DFT results

r2SCAN+rVV10 run on a free-standing (101) film of 5 cation layers cut from tetragonal (P42/nmc) Hf0.5Zr0.5O2, indexed on a 3.6 × 3.6 × 5.2 Å cell, Hf and Zr in alternate planes, with 3 H2O taken up on each face per 45 Å² cell (remark: not checked against measurements; it may have no barrier to the lower form; sensitive to the arrangement of H; only metastable) finished: average bond length of 3-fold coordinated O at the surface with the lower vacuum level = 2.12 Å, average QTAIM atomic charge of O coordinated to 3 cations at the surface with the lower vacuum level = -1.31 e, average bond length of 4-fold coordinated O at the surface with the lower vacuum level = 2.25 Å, average QTAIM atomic charge of O coordinated to 4 cations at the surface with the lower vacuum level = -1.34 e, avg. bond length of OH bound to 1 cation (lower-E_vac face) = 2.06 Å, average net Bader charge of OH with 1 cation neighbor at the lower-vacuum-level surface = -0.67 e
r2SCAN+rVV10 run on unsupported (111) nanosheet comprising 5 cationic layers of c-HfO2 (Fm-3m), at -3% biaxial strain, bare, held to its symmetry (remark: not checked against measurements; keeps its phase only while its symmetry is held) finished: average surface M–O_3c bond length = 2.17 Å, average q_Bader of surface O bound to 3 cations = -1.34 e, average surface M–O_4c bond length = 2.16 Å, average q_Bader of surface O bound to 4 cations = -1.35 e
r2SCAN+rVV10 run on freestanding (111)-oriented ZrO2 thin film 5 cation layers thick, cut from the ferroelectric orthorhombic Pca2_1 phase, polar axis c, with 1 × (O added as a peroxide) on each face per 46 Å² cell (remark: not checked against measurements; it may have no barrier to the lower form; only metastable) finished: mean cation–O bond length for 3-coordinate O on the positively polarized surface = 2.17 Å, average Bader charge on O atoms bonded to 3 cations at the positively polarized surface = -1.33 e, mean cation–O bond length for 4-coordinate O on the positively polarized surface = 2.20 Å, average Bader charge on O atoms bonded to 4 cations at the positively polarized surface = -1.35 e, mean bond length of peroxide O bound to 2 cations (at the polarization's positive face) = 2.25 Å, mean Bader charge of peroxide O bound to 2 cations (at the polarization's positive face) = -0.70 e
r2SCAN+rVV10 run on substrate-free brookite-type TiO2 film ((001) orientation, 6 cation layers), indexed on a 9.2 × 5.4 × 5.1 Å cell, with 2 × (O replaced by 2 F) on each face per 50 Å² cell (remark: not checked against measurements) finished: average bond length of 3-fold coordinated O at the surface with the higher vacuum level = 1.97 Å, mean QTAIM charge of O coordinated by 3 cations at the surface with the higher vacuum level = -1.16 e